When one N2 molecule in amorphous GeSe2 (at one cell's bottleneck, centred 2.51 Å from the nearest atom of the undisturbed glass, closest contact N to Se 3.03 Å, at the transition state) is calculated with r²SCAN+rVV10 (remark: a learned potential made the glass; the top is approximate, as no saddle converged), the harmonic wavenumber of the guest with the glass held still (highest mode) is 2470 cm-1, the harmonic wavenumber of the guest with the glass held still (2nd highest mode) is 190 cm-1, the harmonic wavenumber of the guest with the glass held still (3rd highest mode) is 160 cm-1, the harmonic wavenumber of the guest with the glass held still (4th highest mode) is 130 cm-1 and the harmonic wavenumber of the guest with the glass held still (5th highest mode) is 100 cm-1.
We ran r²SCAN+rVV10 on one Kr atom in TiSi2O6 (amorphous) (at one cell's bottleneck, in a ring of 1 Ti, 7 Si and 8 O atoms, centred 1.77 Å from the nearest atom of the undisturbed glass, closest contact Kr to O 2.76 Å, at the transition state) (remark: a learned potential made the glass) and found that its harmonic wavenumber of the guest with the glass held still (highest mode) is 180 cm-1 and its harmonic wavenumber of the guest with the glass held still (2nd highest mode) is 140 cm-1.